Calculated properties

Task: estimate the r2SCAN result for a neutral Zn vacancy (site 1 of 2) in MgCdZn6O8 (P3m1) (32-atom cell).
Answer: total magnetization of the cell 1.939 μ_B and maximum spin magnetic moment on a single atom 0.399 μ_B

Q: What does r2SCAN+SOC give for a neutral platinum interstitial in intermetallic CaLa2Pt2 (P4/mbm) (supercell of 30 atoms)?
A: The N(E) within ~0.4 eV of E_F is 0.717 states/eV per atom.

Q: What does r2SCAN give for the (001) surface of CrRh2 (I4/mmm) (11.0 Å film)?
A: The E_surf is 2.11 J/m^2.

Q: What does PBEsol give for titanium replacing hafnium (next to 6 N) in Hf2VCN2 (P3m1) (1/8 substitution) (remark: doubtful: the cells may differ in a second way, such as a distortion that only some of them made, so their differences needn't come from the stated change)?
A: The N(E) within ~0.4 eV of E_F is 0.360 states/eV per atom.